cubic MgHfNiZn intermetallic (F4̄3m), cell parameters taken from MgHfPtZn; r2SCAN; magnetic moment 0.00 μ_B/atom
trigonal MgTiCu₂Ga₂ intermetallic (P3̄m1); r2SCAN; out-of-plane (c-axis) ρλ product 13.59 10⁻¹⁶ Ω m²
rhombohedral magnesium titanium nitride (MgTiN₂) (R3̄m); MS1; mean atomic volume 9.8 A^3/atom
tetragonal gallium aluminum phosphide (GaAl₄P₅) (I4̄m2); TASK; theoretical smallest direct gap 2.538 eV
monoclinic K₂PbSSe (P2₁/m); PBEsol; average high-frequency dielectric constant 4.990; n_avg (long-wavelength limit, mean over directions) 2.234
monoclinic Ag₅Sn intermetallic (C2), (100) biaxial strain, ε = -3%; r2SCAN+SOC; density of states N(E) averaged over approximately EF ± 0.2 eV 0.259 states/eV per atom
rhombohedral cadmium gallium bismuth telluride (CdGa₄Bi₄Te) (R3m), (112̄0) plane strained biaxially by +3%, remaining dimensions unchanged; PET-OMat-S+D3(BJ) (machine-learned potential); minimum optical phonon frequency ω_min at the Γ point (imaginary modes negative) 21.10 cm-1
tetragonal NbVW₂ intermetallic (P4/mmm); PBEsol; bulk resistivity at room temperature 5.7 μΩ-cm
orthorhombic strontium lead hafnium oxide (SrPbHf₂O₆) (Imm2); SG4; mean atomic volume 13.6 A^3/atom
TiCu2Ga (P4/mmm); LDA; compression modulus 156 GPa
orthorhombic potassium platinum selenide (K₂Pt₃Se₄) (Fmmm), cell parameters taken from Rb₂Pt₃Se₄; HSE06; theoretical bandgap 1.93 eV
tetragonal Cs₂GeCl₂Br₂ (I4/mmm); LDA (remark: without LO-TO splitting); highest phonon wavenumber at q = 0 (without LO–TO splitting) 144 cm-1
ScGa2AlN4 (Cmmm), +2% biaxial strain in the (010) plane; HSE06; mean atomic volume 9.8 A^3/atom
tetragonal magnesium vanadium germanide (MgVGe) (P4/nmm); HSE06; mean atomic volume 16.5 A^3/atom
MgZnHg2SeTe3 (Pmm2); r2SCAN-L; theoretical smallest direct gap 0.416 eV
CsK3AuCl3 (Pm-3m), -1.5% biaxial strain in the (111) plane; SCAN+rVV10; strain energy 1.072 meV/atom; avg. in-plane stress (+ = tension) -0.292 GPa